We ran r²SCAN+rVV10 on cubic PbTiO3 (100) deposited on tetragonal Cu2ZnSiTe4 (001) and found that its work of separation is 0.604 J/m², its shortest distance across is 1.96 Å and its interface dipole is -0.331 eV.
When a MoSSe/WS2 van der Waals heterostructure is calculated with r²SCAN+rVV10 with HSE06 band edges, the electron barrier from the lower sheet into the upper is 0.137 eV.
We ran r²SCAN+rVV10 on a PtSTe/WTeS van der Waals heterostructure and found that its binding energy is 16.4 meV/Å², its spacing is 3.64 Å and its interface dipole is -0.159 eV.
When η′-Cu6Sn5 (100) on TiO2 (101) (I41/amd) is calculated with r²SCAN+rVV10 with HSE06 band edges (remark: this method failed a lab check: a barrier's change between two metals on one substrate), the electron barrier is 0.228 eV and the hole barrier is 3.36 eV.
We ran r²SCAN+rVV10 with HSE06 band edges on fcc Au (110) on perovskite LaLuO3 (100) (remark: this method failed a lab check: a barrier's change between two metals on one substrate) and found that its electron barrier is 3.87 eV and its hole barrier is 2.69 eV.
We ran r²SCAN+rVV10 with HSE06 band edges on C-type Pr2O3 (110) deposited on tetragonal SnO2 (100) (remark: 4f levels left out) and found that its valence offset (film less substrate) is 0.927 eV and its conduction offset (film less substrate) is 3.12 eV.
We ran r²SCAN+rVV10 on monolayer PdSe2 on Pb(111) and found that its unrelaxed work of separation is 0.474 J/m², its spacing is 2.93 Å, its work function of the contact is 3.90 eV and its change of vacuum level on adding the sheet is 0.594 eV.
We ran r²SCAN+rVV10 on the Mo (100)/monolayer WSe2 junction and found that its unrelaxed work of separation is 1.50 J/m², its spacing is 2.41 Å, its work function of the contact is 3.92 eV and its change of vacuum level on adding the sheet is 0.185 eV.